Computed values

diamond NV⁻ (side Si + back Si, strain ε = (−0.7, +2, +0.5)%) was studied in r2SCAN energies of spin-polarised determinants, where its singlet energy relative to the triplet equals -0.053 eV.